{"compound": "Sc2GeSe4", "space_group": "No. 227", "method": "r2SCAN+rVV10", "11 component of the elastic stiffness tensor in Voigt notation [GPa]": 68.8, "12 component of the elastic stiffness tensor in Voigt notation [GPa]": 50.7, "44 component of the elastic stiffness tensor in Voigt notation [GPa]": 8.0}
{"compound": "C3H5N13O2", "space_group": "No. 15", "method": "r2SCAN+rVV10", "distance to the convex hull [meV atom⁻¹]": 453, "atomization energy per atom [eV/atom]": 4.37, "crystal density [g/cc]": 1.91}
{"compound": "B-Ta2O5", "space_group": "No. 15", "method": "r2SCAN + SOC", "valence-band spin splitting [meV]": 0.00, "valence-band linear Rashba/Dresselhaus spin-splitting coefficient [eV Å]": 0.00, "magnitude of the conduction-band spin splitting [meV]": 0.00, "SOC-induced spin-splitting parameter α (conduction band) [eV Å]": 0.00}
{"compound": "Ti6FeRu5", "space_group": "No. 71", "method": "r2SCAN", "partial DOS of Ti 3d states at EF per eV and Ti atom": 0.23, "partial DOS of Fe 3d states at EF per eV and Fe atom": 0.20, "partial DOS of Ru 4d states at EF per eV and Ru atom": 0.10}
{"compound": "TaIrAu", "space_group": "No. 44", "method": "r2SCAN", "R at λ = 450 nm [%]": 56, "R at λ = 550 nm [%]": 51, "R at λ = 633 nm [%]": 48, "R at λ = 650 nm [%]": 47}
{"compound": "Sc3Pd4Sn", "space_group": "No. 123", "method": "r2SCAN", "nearest-neighbour bond length d(Sc–Pd) [Å]": 2.81, "nearest-neighbour bond length d(Pd–Sn) [Å]": 2.88}
{"compound": "Ca5Al2Si3O14", "space_group": "No. 15", "method": "r2SCAN", "nearest-neighbour bond length d(Si–O) [Å]": 1.59, "nearest-neighbour bond length d(Al–O) [Å]": 1.87, "nearest-neighbour bond length d(Ca–O) [Å]": 2.24}
{"compound": "NiCr11S16", "space_group": "P-1", "method": "r2SCAN", "45 component of the elastic stiffness tensor in Voigt notation [GPa]": -2.6, "46 component of the elastic stiffness tensor in Voigt notation [GPa]": -0.6, "56 component of the elastic stiffness tensor in Voigt notation [GPa]": -1.4}
{"compound": "CrF3", "space_group": "No. 227", "method": "r2SCAN+U", "electron effective mass m* [m_e]": 9.60}
{"compound": "NdCoGe", "space_group": "No. 129", "method": "r2SCAN", "n(Ge 4p) per atom summed over filled states": 3.2, "germanium 4p band centre (filled states only, Fermi level at zero) [eV]": -2.73}
{"compound": "CaAu2Ge", "space_group": "Cmcm", "method": "r2SCAN", "interband ε2 averaged over 800–2500 nm": 33}
{"compound": "RbThSe2Cl", "space_group": "No. 11", "method": "r2SCAN+rVV10", "magnitude of e²qQ/h at the Th site [MHz]": 833, "highest Th NQR frequency [MHz]": 243, "main component Vzz of the EFG tensor at Cl [×10²¹ V/m²]": 3.14, "electric field gradient asymmetry η at the chlorine nucleus": 0.03, "magnitude of e²qQ/h at the Cl site [MHz]": 6.20, "highest Cl NQR frequency [MHz]": 3.10}